First-principles data

Within PBEsol, intermetallic Ni3AgCuIn (P-6m2) (at 5 GPa) is found to have an average volume per atom of 12.9 Å3/atom.